formula, space group, system, functional, result
Co3PdNi2, P-6m2, "(11-20) surface, slab thickness = 5.1 Å", r²SCAN, mean distance to the nearest neighbour 2.415 Å; distance between the film's outermost nuclei 4.302 Å; shortest distance between two atoms 2.367 Å
GaSn2As, I-42d, -, r²SCAN, energy of formation -0.1 eV per atom
Sc2InN3, Pmmm, "Al substituting for In, 1 in 4", PET-MAD-S 1.6 (machine-learned potential), substitution energy -2.5 eV
BiSb3Te3, C2/m, "substitutional selenium on the tellurium site (next to 3 Sb), 1 out of 18", rVV10, calculated gap between filled and empty levels 0.000 eV